Computed values

CuTiZr2 (#123) by hybrid DFT (HSE06) -> volume 18.8 Å³/atom
potassium hexafluoroiridate(V) (KIrF6) (#166) by PBEsol+SOC -> largest spin moment on one atom 0.599 μB, largest orbital moment on one atom, in size 0.207 μB
GaHf2N (#194) by PET-OMAD-S (machine-learned potential) -> formation energy -1.23 eV/atom
In2GaBP4 (#38) by DFT (LDA) -> volume 19.8 Å³/atom